Simulation summary

| compound | space group | case | theory | remark | result | expt. |
|---|---|---|---|---|---|---|
| ordered Hf0.5Zr0.5O2 | P-4m2 | - | DFT (LDA) | - | calculated widest band gap in the vicinity of the Fermi level 4.179 eV; calculated HOMO-LUMO energy gap ΔEHL 4.179 eV | - |
| Bi2Sb2SeTe5 | Pm | nanosheet, 1-layer slab | r2SCAN+D3(BJ) | doubtful | harmonic mean of the directional hole effective masses 0.559 m₀ | - |
| AuPdSn2 | P-3m1 | (11-20) slab, 4.2 Å thin film | DFT-PBE | - | electronic density of states near the Fermi level (within about 0.2 eV) 0.376 states/eV per atom | - |
| Mg2Zn2Te3Se | R3m | - | DFT-PBEsol | - | θD from the mean sound velocity 205.4 K | - |
| Si4C | R3m | (11-20) slab, 7.0 Å thin film | DFT-r2SCAN | - | ⟨dNN⟩ 2.085 Å; vertical distance between the film's topmost and bottommost nuclei 6.665 Å; shortest interatomic distance 1.794 Å | - |
| CrNiAs | P-62m | phosphorus replacing arsenic (next to 3 Cr and 6 Ni), 1/9 substitution | DFT-PBE | - | ΔE_sub -0.92 eV | - |
| SnSeS | Imma | (110) slab, 10.6 Å thin film | DFT-r2SCAN | - | EA 5.20 eV | - |
| K4HfCS6 | Imm2 | (010) surface, 11.3 Å film | rSCAN | - | EA 3.09 eV | - |
| BiSb3S2Te4 | P1 | neutral Te-on-Sb antisite (site 2 of 3), 30-atom cell, from the pure elements | WC | doubtful: it includes the strain energy of another functional's geometry | formation energy E_f 0.83 eV | - |
| MnNiCl2Br2 | C2/m | nanosheet, 1-layer slab | DFT (LDA) | - | total magnetic moment per atom 1.17 μ_B/atom | - |
| ordered Ga0.5Al0.5As | Pmn21 | - | DFT-r2SCAN | - | formation energy per atom -0.54 eV atom⁻¹ | - |
| InB5N6 | P31m | - | DFT-PBEsol | - | formation energy per atom -0.87 eV atom⁻¹ | - |
| rock-salt RbCl | - | (001) slab, 6.7 Å thin film | DFT (LDA) | - | ionisation energy 6.21 eV | - |
| Ti2CuAl | Pmmm | - | DFT-PBEsol | - | electronic density of states near the Fermi level (within about 0.2 eV) 0.963 states/eV per atom; avg. Fermi velocity vF 3.159 10⁵ m/s | - |
| ZrTiSnSe6 | - | iodine replacing selenium (next to 2 Sn and 1 Ti) in a sheet, with 5.56% iodine | DFT-r2SCAN | doubtful | E_vac − EF 5.46 eV | - |
| CdBr2 | - | neutral missing cadmium atom in a sheet, simulation box of 36 atoms | DFT-PBEsol | - | EA 7.30 eV | - |
| ordered Sc0.5In0.5N | P4/mmm | (110) slab, 9.0 Å thin film | DFT (LDA) | - | ⟨dNN⟩ 2.197 Å; vertical distance between the film's topmost and bottommost nuclei 6.880 Å; shortest interatomic distance 2.129 Å | - |
| RuPtAl2 | Fm-3m | gallium replacing aluminum, with 6.25% gallium | LAK | doubtful | electronic density of states near the Fermi level (within about 0.4 eV) 0.300 states/eV per atom | - |
| PtTe | R-3m | nanosheet, 2L | PBE+D3(BJ) | - | ⟨dNN⟩ 2.609 Å; height difference Δz between the highest and lowest atoms 10.55 Å; mean layer spacing 6.558 Å | - |
| K2NiF4-type Ba2ZrO4 | - | antimony replacing zirconium, 1/5 substitution | DFT-PBEsol | - | ΔE_sub 6.91 eV | - |
| ordered In0.75Al0.25P | Cm | (010) slab, 6.2 Å thin film | HSE06@PBE | - | EA 4.44 eV | - |
| PbSnSeTe | R3m | Bi substituting for Sn, 1 in 7 | DFT-PBE | doubtful: the cells may differ in a second way, such as a distortion that only some of them made, so their differences needn't come from the stated change | ΔV_atom/V_atom -0.784 % | - |
| Li5Bi | R32 | - | PBE+D3(BJ) | - | electronic density of states near the Fermi level (within about 0.4 eV) 0.378 states/eV per atom | - |
| Se | C2 | - | DFT-PBE | - | c-axis lattice parameter 5.056 Å; mass density 4.534 g/cc; ⟨dNN⟩ 2.407 Å; mean separation ⟨d⟩ between selenium and its 2 closest neighbors 2.407 Å | Se (γ, hexagonal, P3121): density 4808 kg/m³ |